Simulation summary

* Pt14CuIn (Amm2, #38): r2SCAN meta-GGA intraband plasma frequency 4.72 eV, root-mean-square Fermi velocity 3.19 ×10⁵ m/s, ρ_0λ product 8.19 ×10⁻¹⁶ Ω m², minimum plasma frequency 2.62 eV, ω_p,max 5.70 eV, ρλ along the most favorable axis 5.86 ×10⁻¹⁶ Ω m²
* ThCr2Si2 (I4/mmm, #139): r2SCAN meta-GGA intraband plasma frequency 2.31 eV, root-mean-square Fermi velocity 3.30 ×10⁵ m/s, ρ_0λ product 32.2 ×10⁻¹⁶ Ω m², minimum plasma frequency 2.11 eV, ω_p,max 2.40 eV, ρλ along the most favorable axis 30.0 ×10⁻¹⁶ Ω m²
* Mg4RhPt2Au (R-3m, #166): r2SCAN meta-GGA intraband plasma frequency 6.25 eV, root-mean-square Fermi velocity 6.99 ×10⁵ m/s, ρ_0λ product 9.67 ×10⁻¹⁶ Ω m², minimum plasma frequency 6.11 eV, ω_p,max 6.32 eV, ρλ along the most favorable axis 9.56 ×10⁻¹⁶ Ω m²
* SrFeOsO6 (P312): r²SCAN+U intraband plasma frequency 0.48 eV, root-mean-square Fermi velocity 0.76 ×10⁵ m/s, ρ_0λ product 174 ×10⁻¹⁶ Ω m², minimum plasma frequency 0.46 eV, ω_p,max 0.51 eV, ρλ along the most favorable axis 152 ×10⁻¹⁶ Ω m²
* Sc6GeP2S3 (C2/m, #12): r2SCAN meta-GGA intraband plasma frequency 4.20 eV, root-mean-square Fermi velocity 6.63 ×10⁵ m/s, ρ_0λ product 19.0 ×10⁻¹⁶ Ω m², minimum plasma frequency 4.01 eV, ω_p,max 4.32 eV, ρλ along the most favorable axis 17.7 ×10⁻¹⁶ Ω m²
* Y4Cu3Ag (Pmmm): r2SCAN meta-GGA intraband plasma frequency 4.98 eV, root-mean-square Fermi velocity 6.16 ×10⁵ m/s, ρ_0λ product 12.5 ×10⁻¹⁶ Ω m², minimum plasma frequency 4.86 eV, ω_p,max 5.06 eV, ρλ along the most favorable axis 11.8 ×10⁻¹⁶ Ω m²
* SrMg3Ir (P4/nmm): r2SCAN meta-GGA intraband plasma frequency 4.32 eV, root-mean-square Fermi velocity 6.19 ×10⁵ m/s, ρ_0λ product 17.6 ×10⁻¹⁶ Ω m², minimum plasma frequency 4.05 eV, ω_p,max 4.45 eV, ρλ along the most favorable axis 16.9 ×10⁻¹⁶ Ω m²
* LaYbOs2Si2 (P4mm): r2SCAN meta-GGA intraband plasma frequency 2.67 eV, root-mean-square Fermi velocity 2.83 ×10⁵ m/s, ρ_0λ product 20.4 ×10⁻¹⁶ Ω m², minimum plasma frequency 2.56 eV, ω_p,max 2.88 eV, ρλ along the most favorable axis 17.3 ×10⁻¹⁶ Ω m²
* AgBiSn2S4 (P2/m): r2SCAN meta-GGA intraband plasma frequency 1.03 eV, root-mean-square Fermi velocity 4.15 ×10⁵ m/s, ρ_0λ product 218 ×10⁻¹⁶ Ω m², minimum plasma frequency 0.90 eV, ω_p,max 1.16 eV, ρλ along the most favorable axis 188 ×10⁻¹⁶ Ω m²
* V6Au2CN (P4/mmm, #123): r2SCAN meta-GGA intraband plasma frequency 2.24 eV, root-mean-square Fermi velocity 2.39 ×10⁵ m/s, ρ_0λ product 25.2 ×10⁻¹⁶ Ω m², minimum plasma frequency 1.67 eV, ω_p,max 2.47 eV, ρλ along the most favorable axis 21.5 ×10⁻¹⁶ Ω m²
* Sc6HfZr5 (C2/m, #12): r2SCAN meta-GGA intraband plasma frequency 3.56 eV, root-mean-square Fermi velocity 2.72 ×10⁵ m/s, ρ_0λ product 11.4 ×10⁻¹⁶ Ω m², minimum plasma frequency 2.88 eV, ω_p,max 3.88 eV, ρλ along the most favorable axis 9.83 ×10⁻¹⁶ Ω m²
* Ti3V3C (Fd-3m, #227): r2SCAN meta-GGA intraband plasma frequency 1.71 eV, root-mean-square Fermi velocity 1.24 ×10⁵ m/s, ρ_0λ product 24.3 ×10⁻¹⁶ Ω m², degree of spin polarization of the current -32 %
* Nb4Zn2C (Fd-3m, #227): r2SCAN meta-GGA intraband plasma frequency 2.02 eV, root-mean-square Fermi velocity 2.08 ×10⁵ m/s, ρ_0λ product 28.1 ×10⁻¹⁶ Ω m²
* Ca3AgAl3 (C2/m, #12): r2SCAN meta-GGA intraband plasma frequency 3.15 eV, root-mean-square Fermi velocity 3.90 ×10⁵ m/s, ρ_0λ product 20.8 ×10⁻¹⁶ Ω m², minimum plasma frequency 2.47 eV, ω_p,max 3.73 eV, ρλ along the most favorable axis 15.8 ×10⁻¹⁶ Ω m²
* Ti2FeNiRh2Al2 (P-4m2, #115): r2SCAN meta-GGA intraband plasma frequency 3.53 eV, root-mean-square Fermi velocity 3.72 ×10⁵ m/s, ρ_0λ product 15.1 ×10⁻¹⁶ Ω m², minimum plasma frequency 2.84 eV, ω_p,max 3.83 eV, ρλ along the most favorable axis 12.5 ×10⁻¹⁶ Ω m²
* Sc2ZrGaO (P4/mmm): r2SCAN meta-GGA intraband plasma frequency 3.67 eV, root-mean-square Fermi velocity 3.60 ×10⁵ m/s, ρ_0λ product 13.7 ×10⁻¹⁶ Ω m²
* Sr2CaAu (Pnma, #62): r2SCAN meta-GGA intraband plasma frequency 2.12 eV, root-mean-square Fermi velocity 2.92 ×10⁵ m/s, ρ_0λ product 35.3 ×10⁻¹⁶ Ω m², minimum plasma frequency 1.82 eV, ω_p,max 2.52 eV, ρλ along the most favorable axis 25.3 ×10⁻¹⁶ Ω m²
* Ca4RhSb (C2/c, #15): r2SCAN meta-GGA intraband plasma frequency 1.78 eV, root-mean-square Fermi velocity 3.22 ×10⁵ m/s, ρ_0λ product 53.0 ×10⁻¹⁶ Ω m², minimum plasma frequency 1.35 eV, ω_p,max 2.09 eV, ρλ along the most favorable axis 38.8 ×10⁻¹⁶ Ω m²
* YSc2Zn (Immm, #71): r2SCAN meta-GGA intraband plasma frequency 2.69 eV, root-mean-square Fermi velocity 2.54 ×10⁵ m/s, ρ_0λ product 18.4 ×10⁻¹⁶ Ω m², minimum plasma frequency 2.29 eV, ω_p,max 3.06 eV, ρλ along the most favorable axis 15.9 ×10⁻¹⁶ Ω m²
* La3Au2Sn2 (C2/m, #12): r2SCAN meta-GGA intraband plasma frequency 2.65 eV, root-mean-square Fermi velocity 3.11 ×10⁵ m/s, ρ_0λ product 23.9 ×10⁻¹⁶ Ω m², minimum plasma frequency 2.14 eV, ω_p,max 3.11 eV, ρλ along the most favorable axis 18.1 ×10⁻¹⁶ Ω m²
* La3In4 (Cmcm, #63): r2SCAN meta-GGA intraband plasma frequency 1.73 eV, root-mean-square Fermi velocity 2.54 ×10⁵ m/s, ρ_0λ product 44.2 ×10⁻¹⁶ Ω m², minimum plasma frequency 1.36 eV, ω_p,max 2.29 eV, ρλ along the most favorable axis 26.6 ×10⁻¹⁶ Ω m²
* TaV5S2 (Immm): r2SCAN meta-GGA intraband plasma frequency 3.04 eV, root-mean-square Fermi velocity 2.58 ×10⁵ m/s, ρ_0λ product 15.4 ×10⁻¹⁶ Ω m², minimum plasma frequency 1.68 eV, ω_p,max 4.05 eV, ρλ along the most favorable axis 8.98 ×10⁻¹⁶ Ω m²
* Fe6AlB2 (Immm, #71): r2SCAN meta-GGA intraband plasma frequency 2.85 eV, root-mean-square Fermi velocity 2.57 ×10⁵ m/s, ρ_0λ product 18.8 ×10⁻¹⁶ Ω m², minimum plasma frequency 2.77 eV, ω_p,max 2.96 eV, ρλ along the most favorable axis 18.6 ×10⁻¹⁶ Ω m²
* Ni3IrZn (P21/c): r2SCAN meta-GGA intraband plasma frequency 2.92 eV, root-mean-square Fermi velocity 2.25 ×10⁵ m/s, ρ_0λ product 15.0 ×10⁻¹⁶ Ω m², minimum plasma frequency 2.74 eV, ω_p,max 3.21 eV, ρλ along the most favorable axis 14.0 ×10⁻¹⁶ Ω m²